Compound, Symmetry, Functional, V/N [A^3/atom]
TaZnB4, No. 47, DFT-PBE, 9.1